First-principles data

According to DD-RSH-CAM, an interstitial argon atom (Ar_i) in corundum (alumina) (remark: the guest may have taken a host atom's site; this charge state isn't settled) has a nearest-neighbour Ar–Al distance, charge state +4 of 2.19 Å and a nearest-neighbour Ar–Al distance, charge state +2 of 2.21 Å.